Simulation summary

LAK on r2SCAN geometries predicts that a Zn atom (bonded to 4 O; to 3 O without the defect; 3.53 Å from the defect) at an O vacancy holding one H (charge +1; as H on metal; the missing O was bonded to 2 In, 1 Ga and 1 Zn; nearest metals Ga at 1.8 Å, In at 2.2 Å, In at 2.6 Å, Zn at 3.6 Å and Zn at 3.7 Å) in a-InGaZnO<sub>4</sub> (low density, 5.53 g/cc) (remark: such values missed their lab check; a learned potential made the glass; includes a lasting rearrangement of the glass) has a ⁶⁷Zn C_Q of -32.8 MHz.